DFT results

trigonal Ba₇Al₁₃ (P3̄m1) was studied in DFT (r2SCAN), where its D_calc equals 3.99 g/cm³, its ΔE vs. competing phases equals 30 meV per atom, its E_coh equals 3.32 eV atom⁻¹ and its Fermi-level density of states equals 0.37 per eV per atom. Experimentally, it has a density of 3.87 g/cm³ (single crystal, measured density).

Within r²SCAN+rVV10, harmonic, triclinic calcium pyrovanadate (P1̄) is found to have a r2SCAN frequency of the softest cell-doubling mode (imaginary shown as negative) of 48 cm-1, a highest Γ-point phonon frequency without LO-TO splitting (r2SCAN) of 955 cm-1, a lowest zone-center optical phonon frequency from r2SCAN (imaginary modes shown as negative) of 59 cm-1, a first moment of the normalized r2SCAN phonon density of states of 389 cm-1, a r2SCAN ZPE of 72.3 meV per atom and an upper-to-lower edge frequency ratio of the lowest phonon band gap (r2SCAN, 1 if no gap) of 1.03.